Calculated properties

Compound & Space group & Method & Result \\
\hline
tetragonal Co3Ga & I4/mmm & r²SCAN & closest Co–Co contact distance 2.53 Å; closest Co–Ga contact distance 2.53 Å \\
pyrochlore Yb2V2O7 & - & r2SCAN+U & closest V–O contact distance 1.93 Å; closest Yb–O contact distance 2.15 Å \\
monoclinic SrPb5Te6 & C2/m & r2SCAN+rVV10 & closest Pb–Te contact distance 3.23 Å; closest Sr–Te contact distance 3.29 Å \\
rhombohedral YMg3Zn8 & R3m & r²SCAN & closest Zn–Zn contact distance 2.57 Å; closest Mg–Zn contact distance 2.99 Å; closest Y–Zn contact distance 3.06 Å \\
Cs3Fe2F9 & P63/mmc & r2SCAN+U & closest Fe–F contact distance 1.87 Å; closest Cs–F contact distance 3.06 Å \\
trigonal TlMnGaF6 & P312 & r2SCAN+U & closest Ga–F contact distance 1.90 Å; closest Mn–F contact distance 2.13 Å; closest Tl–F contact distance 2.80 Å \\
Rb4IrO6 & R-3c & r²SCAN & closest Ir–O contact distance 1.88 Å; closest Rb–O contact distance 2.74 Å \\
tetragonal TiCoGa5 & P4/mmm & r²SCAN & closest Co–Ga contact distance 2.40 Å; closest Ga–Ga contact distance 2.60 Å; closest Ti–Ga contact distance 2.78 Å \\